Simulation summary

Task: estimate the ωB97X-D3(BJ) result for gaseous W(CO)5(N2)⁺ (doublet, cation of: pentacarbonyl(dinitrogen)tungsten).
Answer: maximum C–W–N valence angle 180 deg

Task: estimate the r2SCAN+rVV10 result for InMe2Cl adsorbed on hydroxylated α-Al2O3(0001), with 15.3 bridging OH per nm² (coverage 0.73 per nm², intact) (remark: not checked against measurements; counts from the monomer, though the vapour can be largely dimers).
Answer: adsorption energy, negative when adsorption is favourable -1.70 eV

Task: estimate the PBEsol + Landauer transport result for a symmetric Σ7 (321)[-111] tilt grain boundary in RuAl (CsCl structure) decorated with Ru on Al sites (1.0 solute atoms per nm²) (remark: the same calculation in r2SCAN missed its lab check on pure metals' clean boundaries; may not be converged).
Answer: additional specific resistance due to the solute 0.010 fΩ m², area-specific resistance 1.08 fΩ m², average reflection probability R 59.5 % and area-normalised Landauer conductance, G/A 0.5534 ×10¹⁵ S/m²

Task: estimate the r2SCAN result for Sc-substituted wurtzite GaN (25% cation-site substitution) ((0001) film at -2% biaxial strain, one quasi-random Ga36Sc12N48 cell) (remark: not checked against measurements).
Answer: lattice parameter a 3.208 Å and cell parameter c 5.294 Å

Q: What does r2SCAN+rVV10 give for the reaction O-H* + Ru(acac)3 → O-Ru(acac)2* + Hacac (Ru(acac)3 = tris(acetylacetonato)ruthenium) at a full inhibitor layer of bis(dimethylamino)dimethylsilane (bound by SiMe2(NMe2)2 + H* → SiC4H12N* + C2H7N; 2.1 per nm²) on amorphous SiO2 with 4.1 OH per nm² (1.45 nm² cell) (remark: one patch of a glass that a learned potential made; the slab has a lower form)?
A: The TS H···O distance, shorter reacting contact is 1.17 Å, the longer of the two reacting H-O distances at the TS is 1.22 Å, the reacting Ru-O distance at the transition state, shortest of 3 is 2.05 Å and the d(Ru–O)_TS, longest of 3 reacting pairs is 3.31 Å.

Task: estimate the PBEsol + Boltzmann transport with a constant mean free path result for Nb4N5 (I4/m) (r2SCAN structure) (remark: not checked against measurements).
Answer: transverse orbital magnetoresistance Δρ/ρ at Bλ = 100 T nm (averaged over three axes) 0.78 %, transverse orbital magnetoresistance Δρ/ρ at Bλ = 1000 T nm (averaged over three axes) 28 %, orbital Δρ/ρ (B ∥ I, three-axis average, Bℓ = 100 T nm) 0.17 % and orbital Δρ/ρ (B ∥ I, three-axis average, Bℓ = 1000 T nm) 5.1 %

Task: estimate the r2SCAN-D4//PBE0-D3(BJ) result for the gas-phase reaction Se(OiPr)2 + NH3 → Se(NH2)(OiPr) + iPrOH (remark: not checked against measurements).
Answer: reaction enthalpy ΔHr at T = 298 K 1.2 kJ mol⁻¹

Task: estimate the r2SCAN result for Mo_Ga in hexagonal GaN (net spin 0 μB at charge +3 and 1 μB at charge +2) (remark: such values missed their lab check).
Answer: ΔE_rel at q = +3, initial geometry q = +2 0.55 eV, Huang–Rhys factor for lattice relaxation after the charge-state change +2 → +3, evaluated in charge state +3 9.6, effective phonon frequency ħΩ for charge state +3 in the +3/+2 configuration coordinate diagram 50 meV, ΔE_rel at q = +2, initial geometry q = +3 0.56 eV, Huang–Rhys factor for lattice relaxation after the charge-state change +3 → +2, evaluated in charge state +2 10 and effective phonon frequency ħΩ for charge state +2 in the +3/+2 configuration coordinate diagram 50 meV

Task: estimate the HISS result for a Si dangling bond (backed by three Si, a model of the Pb1 centre) near the interface of nitrided SiO2 on Si(001) (0.6 Å into the Si from interface 2, Fermi level at the VBM of Si, against H2 molecules) (remark: one site in one model; not checked against measurements).
Answer: formation energy of the charge state +1 defect from the hydrogen-passivated site 1.32 eV, formation energy of the charge state 0 defect from the hydrogen-passivated site 1.30 eV and formation energy of the charge state -1 defect from the hydrogen-passivated site 2.53 eV

Task: estimate the transition-state theory on rev-vdW-DF2//r2SCAN+rVV10 result for dimethylbis(methylcyclopentadienyl)hafnium adsorbed on amorphous WO3 with an OH density of 4.1 nm⁻², as a model of native W oxide (1.46 nm² cell) (remark: not checked against measurements; one patch of a glass that a learned potential made).
Answer: Arrhenius Ea for molecular desorption at 250 °C 0.75 eV, 150 °C rate constant for desorption as the intact molecule, as log10(k/s⁻¹) 8.7, 250 °C rate constant for desorption as the intact molecule, as log10(k/s⁻¹) 10.5, 350 °C rate constant for desorption as the intact molecule, as log10(k/s⁻¹) 11.6 and 450 °C rate constant for desorption as the intact molecule, as log10(k/s⁻¹) 12.4

Q: What does HSE06 on r2SCAN geometries give for an O atom (bonded to 2 In and 1 Zn at 1.91 to 2.09 Å) in amorphous InGaZnO4 of low density (5.24 g/cm³) (defect-free, quenched sample 5) (remark: such values missed their lab check; a learned potential made the glass)?
A: The NQCC C_Q for ¹⁷O is 3.37 MHz.

Task: estimate the a collision-limit estimate on CCSD(T)//PBE0-D3(BJ) result for the gas-phase reaction [HfF4]2 → 2 HfF4 (remark: not checked against measurements).
Answer: log10 of an upper bound on the high-pressure rate constant in s⁻¹ at 200 °C 5.7, log10 of an upper bound on the high-pressure rate constant in s⁻¹ at 300 °C 7.8 and log10 of an upper bound on the high-pressure rate constant in s⁻¹ at 400 °C 9.3